Calculated properties

Crystal  Symmetry  System  Functional  Remark  Magnetic moment [Bohr magnetons per atom]
O8Sn3V  Immm, #71  -  HSE06 hybrid DFT  -  0.1
Al2MnS2Se2  P1, #1  -  HSE06 hybrid DFT  -  0.7
Co2Ge2TaTi  P4mm, #99  fixed TiTaV2Ge2 cell  MS-B86bl  -  0.5
CrFeTi2  Fm-3m, #225  -  r2SCAN+SOC  doubtful  0.5
S5TeV2Zr  P3m1, #156  fixed V2MoS5Te cell  r2SCAN+D3(BJ)  -  0.2
CrO3Y  R-3c, #167  fixed LaCrO3 cell  PBEsol+SOC  -  0.6
CoF6W  R-3, #148  -  MS-B86bl  -  0.1
CrMoS8Sn2  P3m1, #156  -  rVV10  not the ground state  0.2
RbScMnCl6  P312  -  r2SCAN meta-GGA  -  0.6
FeRbSe2  C2/c, #15  -  mTASK  -  0.0
AlBa2O6Ru  Fm-3m, #225  shear strain of +3% between the [110] and [001] directions  DFT-LDA  not the ground state  0.2
GaMn2Ti  Fm-3m, #225  biaxial ε∥ = -1.2%, (001) plane  DFT (PBEsol)  -  0.7
CrO2Sn  P6_3/mmc, #194  +1.5% biaxial strain parallel to (11-20), zero out-of-plane strain  r2SCAN meta-GGA  -  0.7
LaNiO4  P-1, #2  uniaxial strain ∥ [001]: -2%  PBEsol+SOC  -  0.2
S3SeVW  P3m1, #156  -  SCAN+rVV10  -  0.2
GdCu2In  Fm-3m  -  r2SCAN meta-GGA  -  1.8
Co3Pt6Cu2Ni  C2/m  -  rVV10  -  0.6
F6NiV  R-3, #148  -  HSE06 hybrid DFT  not the ground state  0.4
2H-VTe2  P63/mmc  -  HSE06+D3(BJ)  -  0.3
GdOSi  C2/m, #12  uniaxial strain ∥ [11-20]: -2%  HSE06 hybrid DFT  -  0.0
CoNiCu  P3m1  -  DFT-LDA  -  0.7
Cs2F5Mo  P4/mmm, #123  -  r2SCAN+SOC  not the ground state  0.4
Ag2NiPd2  P2/m, #10  -  SOGGA  -  0.1
FeNiRh  I4mm, #107  -  DFT (PBEsol)  -  1.1